SrCu16Be7Ge8Te32 (P-4)
functional: HSEsol
net magnetization: 0.0 μB per atom

CaHg$_3$Cd$_3$O$_6$(OH)Cl (C2/m)
functional: r2SCAN+rVV10
net magnetization: 0.0 μB per atom

W8TcSi (Pmma)
functional: r²SCAN
net magnetization: 0.0 μB per atom

Ba$_2$VSe$_4$ (P2$_1$/m)
functional: r2SCAN+rVV10
remark: the magnetic order is undecided
net magnetization: 0.0 μB per atom

LiPd (Pnma)
functional: r²SCAN
net magnetization: 0.0 μB per atom

ScNb$_4$Se$_8$ (P6$_3$/mmc)
functional: r2SCAN+rVV10
remark: the magnetic order is undecided
net magnetization: 0.0 μB per atom

Li$_2$Sc$_6$Sb$_3$Se$_6$ (P$\bar{3}$1m)
functional: GGA-PBEsol
net magnetization: 0.0 μB per atom

BaHfSbP (P4/nmm)
functional: r2SCAN+rVV10
net magnetization: 0.0 μB per atom

PbHf$_2$Ge$_9$O$_{24}$ (P$\bar{3}$1m)
functional: r²SCAN
net magnetization: 0.0 μB per atom

CrNb$_5$O$_6$ (P4/mmm)
functional: r²SCAN
net magnetization: 0.0 μB per atom

yttrium gallium garnet (Y$_3$Ga$_5$O$_{12}$)
functional: r²SCAN
net magnetization: 0.0 μB per atom

Li2ZnGeO4 (Pc)
functional: r²SCAN
net magnetization: 0.0 μB per atom

Co$_3$Rh$_3$Al$_2$ (P4/mmm)
functional: r²SCAN
remark: the magnetic order is undecided
net magnetization: 0.8 μB per atom

Ti$_6$TeS$_{14}$ (R$\bar{3}$)
functional: HSE06+D3
net magnetization: 0.0 μB per atom

V3W (Fm-3m)
functional: r²SCAN
net magnetization: 0.0 μB per atom

Nd2Ni2In (I41/amd)
functional: r²SCAN
remark: 4f moments left out
net magnetization: 0.0 μB per atom

Hf$_8$Ti$_{20}$Nb$_4$CuC$_{20}$S$_{16}$ (P3m1)
functional: r²SCAN
net magnetization: 0.0 μB per atom

Sr$_3$TeO$_6$ (strontium orthotellurate) (P$\bar{1}$)
functional: HSE
net magnetization: 0.0 μB per atom

Na$_3$ScGe$_2$Se$_6$ (P312)
functional: r2SCAN+rVV10
net magnetization: 0.0 μB per atom

K3Gd(BO3)2 (Pnma)
functional: r²SCAN
remark: the magnetic order is undecided
net magnetization: 0.0 μB per atom

FeNi$_2$Te (I4/mmm)
functional: r²SCAN
remark: the magnetic order is undecided
net magnetization: 0.0 μB per atom

Bi$_6$O$_8$Te (R$\bar{3}$)
functional: r²SCAN
net magnetization: 0.0 μB per atom

Ag2ThI6 (C2/m)
functional: r2SCAN+rVV10
net magnetization: 0.0 μB per atom

Ba$_4$Sr$_2$Hf$_4$Nb$_4$O$_{19}$ (I4/mmm)
functional: r²SCAN
net magnetization: 0.0 μB per atom

Ti$_2$Si (P6$_3$/mmc)
functional: r²SCAN
remark: the magnetic order is undecided
net magnetization: 0.0 μB per atom

HoAlTeO$_6$ (P312)
functional: r2SCAN+rVV10
remark: 4f moments left out
net magnetization: 0.0 μB per atom

Cu$_4$S$_3$ (P2$_1$2$_1$2)
functional: r²SCAN
remark: the magnetic order is undecided
net magnetization: 0.0 μB per atom

Li6Pb2O7 (P-1)
functional: r²SCAN
net magnetization: 0.0 μB per atom

Pd$_{12}$Tl$_4$B (Cmmm)
functional: r²SCAN
net magnetization: 0.0 μB per atom

MoN (molybdenum mononitride) (Pm$\bar{3}$m)
functional: r²SCAN
net magnetization: 0.0 μB per atom

Er$_8$WMo$_7$O$_{24}$ (P2$_1$/c)
functional: r2SCAN+U
remark: 4f moments left out
net magnetization: 0.0 μB per atom

Bi$_2$O$_3$ (bismuth(III) oxide) (Pa$\bar{3}$)
functional: r2SCAN+rVV10
net magnetization: 0.0 μB per atom